Computed values

DFT-r2SCAN gives the (11-20) Rb2PdC2 surface in P-3m1, #164 (5.3 Å film) a ⟨d_NN⟩ of 2.074 angstrom, a film thickness (nucleus to nucleus) of 3.467 angstrom and a shortest interatomic contact of 1.265 angstrom. DFT-PBEsol gives SnGeSi14 in Cm an a of 12.83 angstrom, a lattice constant b of 7.764 angstrom and a c-axis length of 9.295 angstrom.